Task: estimate the r2SCAN+rVV10 result for Pt(MeCp)Me3 adsorbed on Si0.5Ge0.5(100)-(2×1), with one H on each dimer atom (adsorbed as the whole molecule, 0.82 per square nanometre) (remark: one random arrangement of the alloy).
Answer: shortest nonbonded Pt···H distance between adsorbate Pt and surface H 3.07 Å